crystal	case	method	remark	result
short-circuited W(110)/Pca2_1-Hf$_{0.5}$Zr$_{0.5}$O$_{2}$(001)/W(110) heterostructure	8 cation planes thick, ordered alloy, bcc W strained to fit the film, abrupt single-domain model, polarization counted from cubic fluorite, with 1/2 O added and 1/2 H added for each outermost cation at its top interface, at the top electrode	r²SCAN+rVV10	this method missed its lab check; includes any change in the interface's bonding	Δφ$_{Bn}$ on switching P from pointing toward the electrode to pointing away from it -0.06 eV; effective screening length -0.005 angstrom
short-circuited Mo(110)/Pca2_1-Hf$_{0.5}$Zr$_{0.5}$O$_{2}$(001)/Mo(110) heterostructure	8 cation planes thick, ordered alloy, bcc Mo strained to fit the film, single domain, polarization counted from cubic fluorite, with Ge in place of all the outermost cations at its top interface, at the bottom electrode	RPBE on r²SCAN+rVV10 geometries	the same calculation in r2SCAN+rVV10 missed its lab check; an interface reacted; includes any change in the interface's bonding	Δφ$_{Bn}$ on switching P from pointing toward the electrode to pointing away from it 0.04 eV
RuO$_{2}$/o-Hf$_{0.5}$Zr$_{0.5}$O$_{2}$/RuO$_{2}$ stack in short circuit ((001)-oriented Pca2_1 film, O-terminated (100) electrodes)	10 cation planes thick, ordered alloy, rutile RuO2 strained to fit the film, abrupt single-domain model, polarization counted from cubic fluorite	spin-polarized r²SCAN+rVV10 on geometries relaxed without spin	the same calculation in r2SCAN+rVV10 missed its lab check; sensitive to spin; includes any change in the interface's bonding	Δφ$_{Bn}$ on switching P from pointing toward the electrode to pointing away from it 1.75 eV
short-circuited Ir(111)/Hf$_{0.5}$Zr$_{0.5}$O$_{2}$(111)/Ir(111) capacitor with the film in the ferroelectric Pca2_1 phase	6 cation planes thick, ordered alloy, fcc Ir strained to fit the film, abrupt single-domain model, polarization counted from cubic fluorite, with 1/2 O added and 1/2 H added for each outermost cation at its top interface, at the top electrode	RPBE on r²SCAN+rVV10 geometries	the same calculation in r2SCAN+rVV10 missed its lab check; includes any change in the interface's bonding	Δφ$_{Bn}$ on switching P from pointing toward the electrode to pointing away from it -0.31 eV
shorted PbTiO$_{3}$-based FeCAP (P4mm phase, (001) orientation) with Fe(001) electrodes	TiO$_{2}$-terminated film of 17 cation planes, bcc Fe electrodes coherently strained to the film, sharp interfaces, monodomain	PBEsol with a finer k-mesh on r²SCAN+rVV10 geometries	the same calculation in r2SCAN+rVV10 missed its lab check; carriers spilled into the film in r2SCAN+rVV10, so barriers and fields reflect a pinned band edge, not the interface; electrons in the film probably pin an interface's barrier; includes any change in the interface's bonding	Δφ$_{Bn}$ on switching P from pointing toward the electrode to pointing away from it 0.54 eV
CoSi$_{2}$(001)/Pca2_1-Hf$_{0.5}$Zr$_{0.5}$O$_{2}$(001)/CoSi$_{2}$(001) junction in short circuit with Si termination of both electrodes	8 cation planes thick, ordered alloy, fluorite-type CoSi2 strained to fit the film, abrupt single-domain model, polarization counted from cubic fluorite, with 1/2 H added for each outermost cation at its top interface, at the bottom electrode	PBEsol on r²SCAN+rVV10 geometries	the same calculation in r2SCAN+rVV10 missed its lab check; the electrode is strained by up to 5.1%; includes any change in the interface's bonding	Δφ$_{Bn}$ on switching P from pointing toward the electrode to pointing away from it -0.08 eV
short-circuited Ru(0001)/Pca2_1-HfO$_{2}$(111)/Ru(0001) heterostructure	6 cation planes thick, hcp Ru strained to fit the film, abrupt single-domain model, polarization counted from cubic fluorite, with 1/2 O added and 1/2 H added for each outermost cation at its top interface, at the top electrode	LDA on r²SCAN+rVV10 geometries	the same calculation in r2SCAN+rVV10 missed its lab check; includes any change in the interface's bonding	Δφ$_{Bn}$ on switching P from pointing toward the electrode to pointing away from it 0.16 eV